[r2SCAN on HSE06 geometries] baddeleyite-type hafnium(IV) oxide, Al-on-Hf substitution paired with a W-on-Hf substitution (AlHf–WHf), charge 0, spin 1/2, about C1 symmetry, nucleus: Hf with 7 O at 2.02 to 2.24 Å, 3.38 Å from the atom with the most spin: site spin magnetisation (Voronoi-cell integration) = 0.007 electrons